First-principles data

Ba2V2O7 [P-1], La on Ba's site by the study of a defect in HSE06 (on r2SCAN's structures) => defect's donor level by HSE06, below the conduction-band bottom 1.30 eV, defect's acceptor level by HSE06, above the valence-band top 4.39 eV, defect's deepest level by HSE06, from the nearer band edge 1.30 eV
monoclinic lithium indium chloride, H_i by the study of a defect in HSE06 (on r2SCAN+rVV10's structures) => defect's donor level by HSE06, below the conduction-band bottom 0.87 eV, defect's acceptor level by HSE06, above the valence-band top 4.04 eV, defect's deepest level by HSE06, from the nearer band edge 0.87 eV
InGaS3 [Cc], H_i by the study of a defect in HSE06 (on r2SCAN's structures) => defect's donor level by HSE06, below the conduction-band bottom 0.34 eV, defect's acceptor level by HSE06, above the valence-band top 2.74 eV, defect's deepest level by HSE06, from the nearer band edge 0.34 eV
SrSn3S4 [Cm], H_i by the study of a defect in HSE06 (on r2SCAN+rVV10's structures) => defect's donor level by HSE06, below the conduction-band bottom 0.68 eV, defect's acceptor level by HSE06, above the valence-band top 1.03 eV, defect's deepest level by HSE06, from the nearer band edge 0.68 eV
Ca3InP3 [Pnma], Va_P by a hydrogen-like model (on r2SCAN's band mass) (remark: a hydrogen-like estimate) => defect's donor level by HSE06, below the conduction-band bottom 0.01 eV